Calculated properties

beta-Y2Si2O7 [C2/m], (110) surface, 16.1 Å film; DFT (PBEsol); conduction band minimum below the vacuum level 2.08 eV
rutile-type silica (110) surface, 11.9 Å thick film; HSE06@PBE; conduction band minimum below the vacuum level 3.36 eV [observed: SiO2 (phase not stated): electron affinity 0.9 eV]
t-hafnium oxide (100) surface, 3.5 Å thick film; DFT (LDA); conduction band minimum below the vacuum level 2.55 eV [observed: HfO2 (phase not stated): electron affinity 2.7 eV]
CaH4CdO4, sheet; PBE+D3(BJ); conduction band minimum below the vacuum level 1.73 eV
BiSbSTe2 [C2/m], atomically thin sheet, 1 layer thick; PBE+D3; conduction band minimum below the vacuum level 3.67 eV
LaAlO3 (lanthanum aluminate) [I4/mcm], (100) surface plane, 10.8 Å thick film; DFT (LDA); conduction band minimum below the vacuum level 3.00 eV
GaAlO3 (11-20) surface [R3c], 9.9 Å thick film; HSE06@PBE; conduction band minimum below the vacuum level 4.62 eV
chalcopyrite magnesium silicon phosphide (110) surface, 12.2 Å thick film; DFT (LDA); conduction band minimum below the vacuum level 4.53 eV